We ran hybrid DFT (HSE06) on Nb1 Pd8 V3 (space group No. 12) and found that its density of states within about 0.4 eV of the Fermi level is 0.589 states/eV per atom. We ran DFT (LDA) on C1 Ge1 Si2 (space group No. 12) and found that its density of states within about 0.4 eV of the Fermi level is 0.133 states/eV per atom and its highest zone-centre vibration of the computed cell is 746.7 cm⁻¹. We ran hybrid DFT (HSE06) on Ce3 Ni2 O6 (space group No. 139) and found that its density of states within about 0.4 eV of the Fermi level is 0.198 states/eV per atom, its spin polarisation near the Fermi level is 98.72 % and its largest spin moment on one atom is 0.841 μB. When HfSi2GeS8 (space group Cmm2) is calculated with DFT (LDA), the density of states within about 0.4 eV of the Fermi level is 0.240 states/eV per atom. We ran DFT-PBEsol on Cu1 H4 Sr1 (space group No. 140) and found that its density of states within about 0.4 eV of the Fermi level is 0.302 states/eV per atom. When As1 Ga3 N2 (space group No. 156) (+2% biaxial strain in the (10-10) plane, other dimensions held) is calculated with DFT-PBEsol, the density of states within about 0.4 eV of the Fermi level is 0.157 states/eV per atom, the energy relative to the unstrained cell is 9.428 meV/atom and the mean in-plane stress, positive in tension is 5.064 GPa. We ran hybrid DFT (HSE06) on Sc6As2PSe3 (space group C2/m) (+2.4% uniaxial strain along [100]) and found that its density of states within about 0.4 eV of the Fermi level is 0.326 states/eV per atom, its energy relative to the unstrained cell is 5.198 meV/atom and its uniaxial stress, positive in tension is 3.495 GPa. We ran optB88-vdW on Co3 Ga1 In2 Sc6 (space group No. 65) and found that its density of states within about 0.4 eV of the Fermi level is 0.596 states/eV per atom, its spin polarisation near the Fermi level is 1.95 % and its largest spin moment on one atom is 0.755 μB. When As1 Se2 Y3 (space group No. 12) is calculated with DFT (LDA), the density of states within about 0.4 eV of the Fermi level is 0.420 states/eV per atom. We ran HISS on Al1 In1 Ni1 (space group No. 216) (remark: doubtful) and found that its density of states within about 0.4 eV of the Fermi level is 0.296 states/eV per atom. When Au1 Hg1 Pd4 Zr2 (space group No. 65) is calculated with LDA (VWN), the density of states within about 0.4 eV of the Fermi level is 0.483 states/eV per atom. When Al2 Ba1 O9 Sr2 Zr1 (space group No. 164) (+1% biaxial strain in the (0001) plane) is calculated with r2SCAN+SOC, the density of states within about 0.4 eV of the Fermi level is 0.621 states/eV per atom, the energy relative to the unstrained cell is 2.361 meV/atom and the mean in-plane stress, positive in tension is 3.010 GPa. We ran TM on Al8 La3 Sr1 (space group No. 156) and found that its density of states within about 0.4 eV of the Fermi level is 0.603 states/eV per atom. When MnRu (space group Pmma) is calculated with LDA (VWN), the density of states within about 0.4 eV of the Fermi level is 1.088 states/eV per atom. When Al1 B1 In4 Ir4 (space group No. 12) is calculated with HSE12s+SOC, the density of states within about 0.4 eV of the Fermi level is 0.282 states/eV per atom. We ran r2SCAN+SOC on Ag3 Al6 Au1 Sr2 (space group No. 187) and found that its density of states within about 0.4 eV of the Fermi level is 0.274 states/eV per atom.